Calculated properties

monoclinic BeAlSiO4F in Cc, monoclinic | r²SCAN | net magnetic moment 0.00 μB per atom
TlAgF6 in P21/c | r²SCAN | net magnetic moment 0.00 μB per atom